Simulation summary

crystal; space group; method; remark; ΔE_mix vs. P-6 TaNbVN3 and P-6 TaNbVC3 [meV/atom]
C1 N2 Nb1 Ta1 V1; Pm; PBE; doubtful: it includes the strain energy of another functional's geometry; -27.26